First-principles data

According to r²SCAN with HSE06 band edges, a Si-site vacancy (V<sub>Si</sub>) in orthorhombic Sr<sub>2</sub>Si (in the growth that favours it most) (remark: further charges may be stable) has a defect formation energy ΔH<sub>D</sub>,q (q = +4, E<sub>F</sub> = E<sub>V</sub>) of 0.27 eV, a defect formation energy ΔH<sub>D</sub>,q (q = +3, E<sub>F</sub> = E<sub>V</sub>) of -0.28 eV, a defect formation energy ΔH<sub>D</sub>,q (q = +2, E<sub>F</sub> = E<sub>V</sub>) of -0.53 eV and a defect formation energy ΔH<sub>D</sub>,q (q = +1, E<sub>F</sub> = E<sub>V</sub>) of 0.08 eV.
At the r²SCAN with HSE06 band edges level, half-Heusler TaPtGa shows a p-type Fermi-level pinning energy relative to the valence band maximum of 0.02 eV and an E<sub>C</sub> − E<sub>F</sub> at the n-type dopability limit of -0.04 eV.
At the HSE06 hybrid DFT level, the Cu interstitial (Cu<sub>i</sub>) in alpha-Al<sub>2</sub>O<sub>3</sub> shows a 0–0 transition energy for electron capture starting from charge state +2 of 5.34 eV, a structural relaxation energy after a defect of charge +2 captures an electron of 1.51 eV, an average phonon energy for electron capture in charge state +2 of 88 meV, a lower limit on the Huang–Rhys factor for electron capture by a center of charge +2 of 17.1, a classical nonradiative multiphonon (NMP) barrier for electron capture in charge state +2 of 2.43 eV and a peak photon energy emitted if electron capture by the +2 charge state is radiative of 3.83 eV.
At the r²SCAN with HSE06 band edges level, an O-site vacancy (V<sub>O</sub>) in Dy<sub>2</sub>OS<sub>2</sub> (Pnma) (in the growth that favours it most) (remark: further charges may be stable) shows a defect formation energy ΔH<sub>D</sub>,q (q = +2, E<sub>F</sub> = E<sub>V</sub>) of -3.43 eV, a defect formation energy ΔH<sub>D</sub>,q (q = +1, E<sub>F</sub> = E<sub>V</sub>) of -1.43 eV and a defect formation energy ΔH<sub>D</sub>,q (q = 0, E<sub>F</sub> = E<sub>V</sub>) of 1.30 eV.